Calculated properties

crystal & symmetry & case & functional & result \\
\hline
In2AlP3 & P-3m1 & -3% biaxial strain in the (0001) plane, other dimensions held & r2SCAN meta-GGA & average nearest-neighbor distance ⟨d$_{NN}$⟩ 2.590 Å; distance from aluminum to the closest atom in its first coordination shell 2.513 Å; first-shell Al bond distance (max.) 2.513 Å \\
Au3InSb2 & I4/mmm & +5.4% shear strain between [100] and [001] & r2SCAN meta-GGA & average nearest-neighbor distance ⟨d$_{NN}$⟩ 2.782 Å; distance from gold to the closest atom in its first coordination shell 2.743 Å; first-shell Au bond distance (max.) 3.017 Å \\